Calculated properties

According to HSE06 hybrid DFT, Gd₅Sc₃O₁₂ in R3̄, rhombohedral has a calculated Eg (direct) of 5.49 eV and a calculated band gap including spin-orbit coupling of 5.45 eV.
According to HSE06 hybrid DFT, ThPdSn in F4̄3m, cubic has a calculated Eg (direct) of 0.77 eV and a calculated band gap including spin-orbit coupling of 0.42 eV.
At the HSE06 hybrid DFT level, AgPaO₃ in Pnma, orthorhombic shows a calculated Eg (direct) of 3.78 eV, a calculated band gap including spin-orbit coupling of 3.42 eV, a ρ of 8.68 g cm⁻³ and a decomposition energy (negative if stable) of 9 meV atom⁻¹.
At the HSE06 hybrid DFT level, olivine-type CaYGaO4 in Pnma shows a calculated Eg (direct) of 5.38 eV, a ρ of 4.44 g cm⁻³ and a decomposition energy (negative if stable) of -21 meV atom⁻¹.